Compound, Case, Theory, Remark, Tensile surface stress along the 5.04 Å in-plane lattice vector (compression negative) [N/m], "Surface stress ⊥ 5.04 Å cell edge (+ tensile, − compressive) [N/m]", Absolute in-plane shear surface stress parallel to the 5.04 Å cell edge [N/m]
free-standing (112) slab of tetragonal (P42/nmc) HfO2 with 6 cation layers, "pristine surface, fixed symmetry, indexed using lattice parameters 3.6, 3.6 and 5.2 Å", r2SCAN+rVV10, not checked against measurements; keeps its phase only while its symmetry is held, -2.59, 5.56, 0.02